Computed values

formula  symmetry  system  method  result
LaIrPd  Imma  -  DFT (r2SCAN)  DOS within ~0.4 eV of E$_{F}$ 0.626 states/eV per atom; modulus of rigidity (Hill average) 45.35 GPa; Young's modulus (Voigt–Reuss–Hill average) 123.5 GPa; isotropic Poisson ratio (VRH) 0.362; longitudinal sound velocity v$_{l}$ (polycrystalline) 4.091 km/s; aggregate shear-wave velocity V$_{S}$ 1.903 km/s
Co$_{2}$CuSn$_{4}$ (0001) surface  R$\bar{3}$m  8.7-Å-thick slab  HSE03  DOS within ~0.2 eV of E$_{F}$ 0.428 states/eV per atom